Simulation summary

Crystal & Symmetry & Case & Theory & Remark & Result \\
\hline
trigonal Cs$_2$H$_6$LiMn & P$\bar{3}$, trigonal & neutral He interstitial ($\mathrm{He_{i}}$), 30-atom cell & HSE06 & - & calculated gap between filled and empty levels 2.902 eV; net spin moment of the cell 6 μB; largest spin moment on one atom 2.142 μB \\
trigonal HgS$_3$TeZn$_3$ & P3m1, trigonal & P substituting for Te (PTe), 1 in 4 & HSE06 & - & calculated gap between filled and empty levels 0.000 eV \\
triclinic Ge$_6$S$_3$SeTe$_2$ & P1, triclinic & Sb substituting for Te (SbTe) (site 1 of 2), 1 in 4 & OFR2 & - & calculated gap between filled and empty levels 0.000 eV \\
triclinic Sc$_2$Te$_3$ (scandium(III) telluride) & P$\bar{1}$, triclinic & S substituting for Te (STe) (site 1 of 6), 1 in 24 & PBEsol & - & calculated gap between filled and empty levels 0.000 eV \\
monoclinic Cu$_2$O$_{10}$P$_2$U & C2/m, monoclinic & Se substituting for O (SeO) (site 4 of 4), 1 in 20 & r²SCANh & - & calculated gap between filled and empty levels 1.482 eV; net spin moment of the cell 0.000 μB; largest spin moment on one atom 0.767 μB \\
BaSnNb2O8 & P-1 & neutral Nb vacancy, 36-atom cell & GAM & - & calculated gap between filled and empty levels 0.690 eV \\
triclinic Ga$_8$S$_5$Se$_3$ & P1, triclinic & Cl substituting for Se (ClSe) (site 1 of 3), 1 in 6 & HSE06+D3(BJ) & doubtful & calculated gap between filled and empty levels 0.000 eV; net spin moment of the cell 0.500 μB; largest spin moment on one atom 0.053 μB \\
Ta3Nb5P8 & Amm2 & W substituting for Nb (site 3 of 4), 1 in 10 & r²SCAN+SOC & - & calculated gap between filled and empty levels 0.000 eV \\
monoclinic Cd$_3$Hg$_2$Se$_5$ & Cm, monoclinic & - & optB88-vdW & - & calculated gap between filled and empty levels 0.000 eV \\
RbGaBiH & P3m1 & Te substituting for Bi, 25% Te & r²SCAN+SOC & - & calculated gap between filled and empty levels 0.000 eV \\
monoclinic AlGa$_3$In$_4$Sb$_8$ & Pm, monoclinic & - & BEEF-vdW & - & calculated gap between filled and empty levels 0.080 eV \\
trigonal Pt$_5$S$_4$Se$_6$ & P3m1, trigonal & neutral antisite Se on the Pt sublattice (SePt) (site 2 of 5), 60-atom cell & N12 & - & calculated gap between filled and empty levels 0.000 eV \\
SnGe5Se3Te3 & Cm & Bi substituting for Se (next to 6 Ge), 1 in 9 & PBEsol & - & calculated gap between filled and empty levels 0.000 eV \\
rhombohedral AlAs$_7$Ga$_7$Sb & R3m, rhombohedral & neutral antisite Sb on the Ga sublattice (SbGa) (site 3 of 7), 48-atom cell & HSE06 & - & calculated gap between filled and empty levels 0.000 eV; net spin moment of the cell 0.000 μB; largest spin moment on one atom 0.000 μB \\
rhombohedral Cr$_3$GaHfSe$_8$ & R3m, rhombohedral & neutral Cr vacancy (VCr), 26-atom cell & HSE06 & - & calculated gap between filled and empty levels 0.000 eV; net spin moment of the cell 12 μB; largest spin moment on one atom 3.176 μB \\
trigonal MnO$_6$PbPo & P312, trigonal & neutral interstitial Pb ($\mathrm{Pb_{i}}$), 27-atom cell & sX-LDA & - & calculated gap between filled and empty levels 0.204 eV; net spin moment of the cell 7 μB; largest spin moment on one atom 3.751 μB \\